Simulation summary

Crystal, Symmetry, System, Functional, Average strain perpendicular to the loading direction [%]
hexagonal Ag2O, P-3m1, -2% uniaxial strain along [11-20], DFT (PBE), 0.725
ordered W0.5Mo0.5Se0.75Te1.25, P3m1, under uniaxial strain of +1% in the [0001] direction, rev-vdW-DF2, -0.061